formula  case  theory  remark  result
the reaction Ru(PhEt)(chd)* → Ru(cyclo[CH2CHCHCHCHCH])(PhEt)* + H* on Ru(0001) precovered with 7.5 CO per nm²  1.59 nm² cell, PhEt: ethylbenzene, chd: 1,3-cyclohexadiene  harmonic transition-state theory on RPBE//rev-vdW-DF2  may be too fast, as any rise to the separated fragments isn't counted; the reactant is unbound in this method, so this means little  log10(kf/s⁻¹) at 200 °C 13.0; log10(kf/s⁻¹) at 300 °C 13.1; log10(kf/s⁻¹) at 400 °C 13.1
the reaction HI* → H* + I* on Rh(111) precovered with 1.9 (Cp) per nm²  1.57 nm² cell  harmonic transition-state theory on optB88-vdW//rev-vdW-DF2  the same calculation in rev-vdW-DF2 missed its lab check on clean surfaces' barriers; the saddle is mainly another motion than the bond's breaking  log10(kf/s⁻¹) at 200 °C 12.2; log10(kf/s⁻¹) at 300 °C 12.3; log10(kf/s⁻¹) at 400 °C 12.4; common logarithm of the rate constant of the back reaction in s⁻¹ per site, at 300 °C and unit coverages -4.1
surface reaction Si3H8* → SiH3SiH2SiH2* + H* over NiSi(111) (Ni/Si termination) at a Me-amd coverage of 1.9 per nm²  1.54 nm² cell, Me-amd: N,N'-dimethylacetamidinate  harmonic transition-state theory on r2SCAN+rVV10//rev-vdW-DF2  the same calculation in rev-vdW-DF2 missed its lab check on clean surfaces' barriers; the layer rearranges into a higher form than its reference, and a lower one may exist; an adsorbed state may be short-lived; it may split as it lands; the search may have missed a lower arrangement of the layer; the saddle is mainly another motion than the bond's breaking; may be too fast, as any rise to the separated fragments isn't counted; a reactant or product has no intact minimum  log10(kf/s⁻¹) at 200 °C 9.0; log10(kf/s⁻¹) at 300 °C 9.5; log10(kf/s⁻¹) at 400 °C 9.8
scission of surface-bound SiCl2CH2CHCH2 into surface-bound CH2CHCH2 and SiCl2 on the Co/Si termination of CoSi2(110)  -  harmonic transition-state theory on optB88-vdW//rev-vdW-DF2  the same calculation in rev-vdW-DF2 missed its lab check on barriers  log10(kf/s⁻¹) at 200 °C 0.3; log10(kf/s⁻¹) at 300 °C 2.5; log10(kf/s⁻¹) at 400 °C 4.0; common logarithm of the rate constant of the back reaction in s⁻¹ per site, at 300 °C and unit coverages 7.8
surface reaction CH3C(CH)(O)O(ads) + O(ads) → CH3C(C)(O)O(ads) + OH(ads) on Ir(100)  -  harmonic transition-state theory on optB88-vdW//rev-vdW-DF2  the same calculation in rev-vdW-DF2 missed its lab check on barriers  base-10 logarithm of the per-site forward rate constant in s⁻¹ at 200 °C and unit coverages 5.6; base-10 logarithm of the per-site forward rate constant in s⁻¹ at 300 °C and unit coverages 6.9; base-10 logarithm of the per-site forward rate constant in s⁻¹ at 400 °C and unit coverages 7.8; common logarithm of the rate constant of the back reaction in s⁻¹ per site, at 300 °C and unit coverages 7.7
decomposition of chemisorbed or physisorbed AlH(CH3)F to surface-bound Al(CH3)F and H on Al/Ru-terminated RuAl(110)  -  harmonic transition-state theory on r2SCAN+rVV10//rev-vdW-DF2  the same calculation in rev-vdW-DF2 missed its lab check on barriers; the slab's lower magnetic state isn't used  log10(kf/s⁻¹) at 200 °C 12.7; log10(kf/s⁻¹) at 300 °C 12.8; log10(kf/s⁻¹) at 400 °C 12.9; common logarithm of the rate constant of the back reaction in s⁻¹ per site, at 300 °C and unit coverages 12.6; log10 of the reaction probability per gas-surface collision at 300 °C 0.0
the reaction AlH(N(CH3)2)2* → AlH(N(CH3)2)* + N(CH3)2* on Al/Cu-terminated θ-CuAl2(101)  -  harmonic transition-state theory on RPBE//rev-vdW-DF2  -  log10(kf/s⁻¹) at 200 °C 9.9; log10(kf/s⁻¹) at 300 °C 10.7; log10(kf/s⁻¹) at 400 °C 11.2; common logarithm of the rate constant of the back reaction in s⁻¹ per site, at 300 °C and unit coverages 9.8; log10 of the reaction probability per gas-surface collision at 300 °C -1.9
MoF6* dissociation to MoF5* + F* on NH/Mo(321) with 10.8 NH species/nm²  in-plane cell area 1.11 nm²  harmonic transition-state theory on RPBE//rev-vdW-DF2  the layer rearranges into a higher form than its reference, and a lower one may exist; may be too fast, as any rise to the separated fragments isn't counted; further bonds break past the saddle  log10(kf/s⁻¹) at 200 °C -10.1; log10(kf/s⁻¹) at 300 °C -6.4; log10(kf/s⁻¹) at 400 °C -3.8; log10 of the reactive sticking coefficient at 300 °C, neglecting site blocking by the layer -6.6
SiH3–H bond-breaking step SiH4* → SiH3* + H* on Si-terminated NiSi2(111) with 5.2 CH2CHCH2 nm⁻² preadsorbed  in-plane cell area 1.15 nm²  harmonic transition-state theory on rev-vdW-DF2  this method missed its lab check on clean surfaces' barriers; the surface itself rearranges; the layer has a lower arrangement that the search missed; the search may have missed a lower arrangement of the layer  log10(kf/s⁻¹) at 200 °C -4.1; log10(kf/s⁻¹) at 300 °C -1.6; log10(kf/s⁻¹) at 400 °C 0.1; common logarithm of the rate constant of the back reaction in s⁻¹ per site, at 300 °C and unit coverages -3.6
reaction Ni(acac)2* → Ni(acac)* + acac* on Al-terminated NiAl(100)  acac: acetylacetonate  harmonic transition-state theory on rev-vdW-DF2  this method missed its lab check on barriers  log10(kf/s⁻¹) at 200 °C 9.2; log10(kf/s⁻¹) at 300 °C 9.9; log10(kf/s⁻¹) at 400 °C 10.3; common logarithm of the rate constant of the back reaction in s⁻¹ per site, at 300 °C and unit coverages 2.9; log10 of the reaction probability per gas-surface collision at 300 °C 0.0